Computed values

compound; symmetry; theory; net magnetization [μB/atom]
Co2FePd; P21/m, No. 11; DFT-LDA; 1.53